Simulation summary

Q: What does LAK on r2SCAN geometries give for an O atom (bonded to 1 In, 1 Ga and 1 Zn; to 2 In and 1 Ga without the defect; 2.22 Å from the defect) at an O vacancy holding one H (charge +1; as H on metal; the missing O was bonded to 1 In and 3 Zn; nearest metals Zn at 1.9 Å, Zn at 2.3 Å, In at 2.6 Å, Zn at 2.9 Å and Ga at 3.2 Å) in InGaZnO₄ quenched into the amorphous state at 270 K ps⁻¹ (remark: such values missed their lab check; a learned potential made the glass; includes a lasting rearrangement of the glass)?
A: The quadrupole coupling C_Q of ¹⁷O is 3.60 MHz.